- HfN4Sc2Zr [#10]: r2SCAN elastic stiffness constant C44 183 GPa, elastic stiffness constant C55 182 GPa, elastic stiffness constant C66 181 GPa, elastic stiffness constant C15 -9.7 GPa, elastic stiffness constant C25 10.1 GPa, elastic stiffness constant C35 0.2 GPa
- MnNiRhSn [#119]: r2SCAN interband ε2 at 0.5 eV 21, interband ε2 at 0.75 eV 10, interband ε2 at 1 eV 8.6, interband ε2 at 1.25 eV 8.8, interband ε2 at 1.5 eV 12, interband ε2 at 2 eV 13
- Br7Pu3Te [#156]: r2SCAN+rVV10 shifted to the HSE06 gap long-wavelength refractive index 1.97, electronic dielectric constant 3.90, refractive index at 589 nm 2.07, long-wavelength Δn 0.150, double refraction for 589 nm light 0.216, absorption threshold for vertical transitions at α = 1 μm⁻¹ 2.73 eV
- Pr2US5 [Pnma]: r2SCAN elastic stiffness constant C11 110 GPa, elastic stiffness constant C12 55.3 GPa, elastic stiffness constant C13 45.0 GPa, elastic stiffness constant C22 151 GPa, elastic stiffness constant C23 51.7 GPa, elastic stiffness constant C33 127 GPa
- EuGeLi2O4 [#121]: HSE06 calculated direct band gap 2.11 eV
- Li2NpSe4Tl2 [#12]: r2SCAN+rVV10 heat of formation -1.17 eV per atom
- Al2O6SiZn [#15]: r2SCAN Al quadrupolar coupling constant CQ (absolute value) 9.02 MHz, Al NQR frequency ν_NQR (highest line) 2.62 MHz, main component Vzz of the EFG tensor at Si -2.32 ×10²¹ V/m², silicon electric field gradient (EFG) asymmetry parameter 0.62
- Ba4CaTe5 [R-3m]: r2SCAN+rVV10 heat of formation -2.06 eV per atom